Computed values

With LAK on r²SCAN geometries, we obtain for an O atom (bonded to 1 Ga and 2 Zn; to 2 Ga and 2 Zn without the defect; 2.38 Å from the defect) at an O vacancy (charge +2; the missing O was bonded to 1 In, 1 Ga and 1 Zn; nearest metals In at 2.4 Å, Zn at 2.5 Å, Ga at 3.0 Å, Ga at 3.4 Å and Zn at 3.8 Å) in amorphous InGaZnO4 of low density (4.75 g/cm³) (remark: such values missed their lab check; a learned potential made the glass; includes a lasting rearrangement of the glass) a NQCC C_Q for ¹⁷O of 4.23 MHz.